First-principles data

Calculations on Li₂PbNb₂O₇ (I4/mmm) with MACE-MPA-0 (machine-learned potential) yield an average volume per atom of 12.5 Å3/atom.